Simulation summary

## WTa4C4 (space group I4/m, #87)
r2SCAN results
DOS near EF (about ±0.2 eV): 0.239 states/eV per atom

## PbSn3Pd8 (space group Pm, #6)
PBEsol results
DOS near EF (about ±0.4 eV): 0.373 states/eV per atom